DFT results

formula & system & functional & remark & result \\
\hline
adsorbed N atom on C-precovered Ir(111), C precoverage 3.9 × 10¹⁴ cm⁻² & 1.03 nm² cell & rev-vdW-DF2 & the search may have missed a lower arrangement of the layer & net adsorbate charge (Bader partitioning of the electron density) -0.70 e; adsorbate-induced work function change 0.09 eV; upper end of the adsorbate's harmonic vibrational spectrum 585 cm-1 \\
cyclo[C(CHCH$_2$)CCCHCH] surface species on ruthenium (10-15) & - & rev-vdW-DF2 & - & net adsorbate charge (Bader partitioning of the electron density) -0.97 e; Δφ on adsorption at 1.35 nm² per adsorbate -0.43 eV; upper end of the adsorbate's harmonic vibrational spectrum 3103 cm-1 \\
XeF$_2$ adsorbed on chlorinated rutile TiO$_2$(110) with 2.6 terminal and 2.6 bridging Cl per nm² & coverage 0.87 per nm², intact & r2SCAN+rVV10 & at best metastable, as a reacted form is lower in r2SCAN+rVV10 & Bader net charge on the adsorbed molecule or its fragments 0.05 e; vacuum level shift upon adsorption -0.47 eV \\
Mo(CO)₆ on the (0001) face of low-quartz SiO₂ bearing 9.7 geminal silanol groups per nm² & molecular adsorbate, areal density 0.70 nm⁻² & r2SCAN+rVV10 & - & Bader net charge on the adsorbed molecule or its fragments -0.01 e; vacuum level shift upon adsorption -0.07 eV \\
atomic Si adsorbed on Si-terminated tetragonal MoSi2(112) precovered with 16.9 Si per nm² & 1.24 nm² cell & rev-vdW-DF2 & the surface itself rearranges; the layer rearranges into a lower form than its reference & net adsorbate charge (Bader partitioning of the electron density) 0.14 e; adsorbate-induced work function change 0.16 eV; upper end of the adsorbate's harmonic vibrational spectrum 279 cm-1 \\
Mo(NMe2)4 adsorbed on Si(100)-(2×1), with one Cl on each dimer atom & coverage 0.85 per nm², intact & r2SCAN+rVV10 & the gap nearly closes, so it's sensitive to the cell and method & Bader net charge on the adsorbed molecule or its fragments 0.48 e; vacuum level shift upon adsorption -2.12 eV; adsorbate spin magnetic moment from Hirshfeld partitioning (absolute value) 0.54 μ_B \\
adsorbed AsH$_3$ on bare W(110) & coverage 0.88 per nm², intact & r2SCAN+rVV10 & at best metastable, as a reacted form is lower in r2SCAN+rVV10 & Bader net charge on the adsorbed molecule or its fragments 0.02 e; work function shift upon adsorption -0.55 eV \\
atomic N adsorbed on Ru/Si-terminated CsCl-type RuSi(110) & - & rev-vdW-DF2 & - & net adsorbate charge (Bader partitioning of the electron density) -1.38 e; Δφ on adsorption at 0.97 nm² per adsorbate 0.07 eV; upper end of the adsorbate's harmonic vibrational spectrum 669 cm-1 \\
Mo(N(CH3)2)(NH) adsorbed on Mo/N-terminated β-Mo2N(001) & - & rev-vdW-DF2 & - & net adsorbate charge (Bader partitioning of the electron density) -0.58 e; Δφ on adsorption at 1.08 nm² per adsorbate -0.63 eV; upper end of the adsorbate's harmonic vibrational spectrum 3417 cm-1 \\
CHNCH$_2$CH$_2$N on the Al/Ni-terminated (110) surface of NiAl & - & rev-vdW-DF2 & - & net adsorbate charge (Bader partitioning of the electron density) -2.45 e; Δφ on adsorption at 0.94 nm² per adsorbate -0.85 eV; upper end of the adsorbate's harmonic vibrational spectrum 2976 cm-1 \\
CH$_3$NH on the Al/Ir-terminated (110) surface of IrAl & - & rev-vdW-DF2 & - & net adsorbate charge (Bader partitioning of the electron density) -0.58 e; Δφ on adsorption at 1.02 nm² per adsorbate -0.56 eV; upper end of the adsorbate's harmonic vibrational spectrum 3357 cm-1 \\
CH$_2$C(O)CC(CH)O/Mo(110) adsorption system & - & rev-vdW-DF2 & - & net adsorbate charge (Bader partitioning of the electron density) -2.65 e; Δφ on adsorption at 1.12 nm² per adsorbate -0.27 eV; upper end of the adsorbate's harmonic vibrational spectrum 3074 cm-1 \\
Ta(NMe2)5 adsorbed on bare Co(0001) & coverage 0.68 per nm², intact & r2SCAN+rVV10 & - & Bader net charge on the adsorbed molecule or its fragments 0.07 e; work function shift upon adsorption -1.22 eV; adsorbate spin magnetic moment from Hirshfeld partitioning (absolute value) 0.04 μ_B \\
CNH$_2$(ads) on TiSi$_2$(021) (C49 structure, Si termination, a < c < b) & - & rev-vdW-DF2 & - & net adsorbate charge (Bader partitioning of the electron density) -1.84 e; Δφ on adsorption at 1.36 nm² per adsorbate -0.61 eV; upper end of the adsorbate's harmonic vibrational spectrum 3391 cm-1 \\
benzaldehyde adsorbed on amorphous Al2O3 with 7.2 OH per nm² & coverage 0.90 per nm², intact & r2SCAN+rVV10 & one small patch, and a learned potential made the glass; the surface is metastable, as it has a lower form & Bader net charge on the adsorbed molecule or its fragments 0.00 e; vacuum level shift upon adsorption -0.69 eV \\
CH$_3$C(O)CHC(O)CO/Cu(111) adsorption system & - & rev-vdW-DF2 & - & net adsorbate charge (Bader partitioning of the electron density) -0.82 e; Δφ on adsorption at 0.9 nm² per adsorbate -0.27 eV; upper end of the adsorbate's harmonic vibrational spectrum 3057 cm-1 \\